Calculated properties

At the DFT-r2SCAN level, the Ru-decorated Σ17 (410)[001] symmetric tilt GB in face-centred cubic Cu (1.26 solute atoms/nm²) (remark: this method missed its lab check) shows a most negative segregation energy among the sites, from the most stable site in bulk Cu (negative = attractive) of -0.29 eV.
At the DFT-r2SCAN level, in-plane Hf diffusion at the Cu(111)/TiN(111) coincidence interface (N-terminated TiN) (4:3 coincidence cell, rotation angle 30°, TiN strained by -2.4% and -2.4%) (remark: this method missed its lab check; an idealized interface) shows an E<sub>seg</sub> relative to the most stable bulk Cu site (negative = bound) of -2.79 eV.